| formula | symmetry | case | theory | remark | result |
|---|---|---|---|---|---|
| interstitial H in the near-interface region of the Al2O3/In-terminated InAs(001) system | - | 1.0 Å into the InAs from interface 2, the lower cation-terminated (001) face of InAs against Al2O3, bonded to 1 O at charge +1, bonded to 1 In at charge -1 | r2SCAN | one site in one model; one charge is only metastable; not converged with the cell's size; its depth differs with its charge; the same calculation in HSE06 missed its lab check | transition level above valence band of InAs (+1/-1) 1.13 eV |
| reaction AlH3(N(CH3)3)* → AlH3* + N(CH3)3* on Mo(110) precovered with 8.0 Cl per nm² | - | lateral cell area: 1.12 nm² | RPBE//rev-vdW-DF2 | the barrier may be too high, as the path starts above the reactants' lowest state; the layer rearranges into a higher form than its reference, and a lower one may exist; the clean surface was searched harder than the layer; only an estimate, as no saddle converged | energy of the transition state less that on the clean surface, both relative to the gas 2.35 eV |
| hydroxylated h-La2O3(0001) with 10.0 OH nm⁻² | - | C atom (bonded to H and 2 C) of intact adsorbed hexafluoroacetylacetone (enol), at a coverage of 0.83/nm² | r²SCAN+rVV10 | one of several forms of this termination; the surface is metastable, as it has a lower form; a bond of the surface opens | bond length C-H 1.08 Å; shortest bond length C-C 1.36 Å; longest bond length C-C 1.51 Å; height above the adsorbate-free surface's top heavy atom 1.8 Å |
| (110)-oriented copper with 1.4 × 10¹⁴ hydrogen atoms/cm² added to its bare surface | - | recoil ejection of CuH from the surface, kick along the outward normal to the group CuH as a whole with ligands that it shared with its neighbours, which has 7 Cu-Cu and 2 H-Cu bonds to the surface and whose Cu lies 0.51 Å below the highest atom, 0.72 nm² cell at 0 K | PBEsol on r²SCAN geometries | the same calculation in r2SCAN missed its lab check on differences between elements' cohesive energies | frozen-atom removal energy (to take neutral CuH far away with every atom frozen) 4.44 eV |
| Si40C44H60 model of a-SiC:H at 42 at% H | - | reaction Si-CH3 + H2S → Si-SH + CH4 of one molecule with one Si-CH3 bond, avg. over 3 typical bond sites | r²SCAN+rVV10 | barely checked against measurements; the glass is a bond-switching model; probably about 0.2 eV too low, to judge by coupled cluster on molecules | transition-state energy (relative to the free gas and the empty glass) 2.40 eV; activation barrier (from the molecule's lowest state beside the bond) 1.97 eV |
| bare Al(111) | - | ordered monolayer of the thiol C7H8S (R-SH → RS* + ½ H2, R = benzyl) | rev-vdW-DF2 | this kind of calculation missed its lab check | packing density with the lowest energy per molecule (out of 3.63, 4.15 and 4.84) 3.63 molecules/nm² |
| CdTe (F-43m) with Li on 3.12% of the Cd sites (4.5×10²⁰ cm⁻³) | - | periodic array of neutral dopants, at the undoped r2SCAN+rVV10 lattice | r2SCAN | the same calculation in HSE06 missed its lab check | change from spin-orbit coupling in the optical effective mass (undoped host with as many holes in rigid bands) 8 % |
| diamond-cubic Ge | Fd-3m | vacancy of Ge next to interstitial H, at the measured lattice, charge -2, spin 1/2, about Cs symmetry, nucleus: Ge with 3 Ge at 2.47 to 2.54 Å and 1 H at 2.64 Å, with the most spin, mean of 2 alike | HSE06 | probably depends on the cell's size; sensitive to the k-mesh | net spin on the atom (in its Voronoi cell) 0.159 electrons; net s spin on the atom (in its PAW sphere) 0.046 electrons; net p spin on the atom (in its PAW sphere) 0.065 electrons |
| ruthenium interstitial in amorphous WO3 | - | charge state +3, EF at midgap, averaged over the lowest-energy site of each cell | HSE06 on r²SCAN geometries | not checked against measurements; a learned potential made the glass; the glass settled further in some cells | solution energy (against a free Ru atom) -8.04 eV |
| clean AlN(10-10) | - | reaction Mg(C5H5)2(g) → MgC5H5* + C5H5* (dissociative adsorption; MgC5H5 goes to the Al atom and C5H5 to the N atom) at two top atoms that face each other across a trough (bare Al and bare N), 1.23 nm² cell | rev-vdW-DF2//r²SCAN+rVV10 | r2SCAN+rVV10 missed its lab check on barriers; a higher saddle may lie on the way; a lower path may exist; crowded by its periodic images; the saddle covers only part of the step | activation barrier (from the adsorbed state) 3.49 eV; transition-state energy (relative to the separated reactants) 0.26 eV |
| Ti-site co-substituted α-PbO2-type TiO2 (1 Pb + 2 Ta, 16-f.u. cell) | - | energetically preferred among sampled configurations, mechanically free, P1 structure | r²SCAN+rVV10 | not checked against measurements; the α-PbO2-type cell is partly reconstructed; the α-PbO2-type cell's phonons weren't tested | mean bond length of Pb 2.372 Å; effective coordination number of Pb 6.2; mean bond length of Ta 2.001 Å; effective coordination number of Ta 5.9; mean bond length of Ti 1.939 Å; effective coordination number of Ti 5.4 |
| amorphous indium gallium zinc oxide with an atomic ratio of In:Ga:Zn = 2:1:3 | - | In atom (bonded to 6 O at 2.13 to 2.36 Å), pristine, quenched model 3 | HSE06 on r²SCAN geometries | such values missed their lab check, which had only other elements; a learned potential made the glass; the sign means little, as η is near 1 | quadrupole coupling C_Q of ¹¹⁵In -121 MHz |
| amorphous indium gallium zinc oxide with an atomic ratio of In:Ga:Zn = 5:1:3 | - | Zn atom (bonded to 4 O; 3.59 Å from the defect) at an O vacancy with one H 3.0 Å away (charge -1; as H on metal; the missing O was bonded to 1 Ga and 2 Zn; the metals nearest to the vacant site are Ga at 1.6 Å, Zn at 1.7 Å, Zn at 2.0 Å, Zn at 3.0 Å and Zn at 3.2 Å) | r2SCAN | such values missed their lab check; a learned potential made the glass; it may ionize in a larger cell; metals trap two of the electrons, and in HSE06 such forms are almost never as stable as charge +1 | quadrupole coupling C_Q of ⁶⁷Zn -23.0 MHz; field-gradient asymmetry η 0.23 |
| atomic Si adsorbed on Si-terminated Mo3Si(110) precovered with 8.9 C per nm² | - | 1.35 nm² cell | rev-vdW-DF2 | this method missed its lab check on clean surfaces; the surface itself rearranges; the layer rearranges into a higher form than its reference, and a lower one may exist; an adsorbed atom has sunk below the surface; an adsorbed state may be short-lived; may include a further rebuilding of the surface | formation energy (against SiH4(g) and H2(g)) 0.27 eV; change in adsorption energy from the clean surface (positive if weaker) 0.84 eV |
| complex of one oxygen vacancy and 2 hydrogen atoms near the interface of orthorhombic-phase HfO2(100) on amorphous SiO2 | - | 0.7 Å from interface 1, on the orthorhombic HfO2 side | r2SCAN | one site in one model; a lower state of another sort isn't counted; not checked against measurements | binding energy (positive if bound) relative to 2 separate atoms of interstitial H 6.1 Å into the orthorhombic HfO2 (Fermi level at mid-gap of orthorhombic HfO2) 1.69 eV |
| a bilayer of HfSSe (Se-Hf-S from the bottom) on HfS2 with its upper layer shifted 5/12 of the cell's long diagonal from AbC CbA stacking | - | sites lettered from the bottom, anions in capitals, strained to a common lattice, AbC AcB is at 1/3 | r²SCAN+rVV10 | not checked against measurements | energy relative to AbC AcB stacking 7.21 meV per unit cell; interlayer spacing between the facing atomic planes 3.196 Å; electrostatic potential step (vacuum above minus below) 64.6 mV |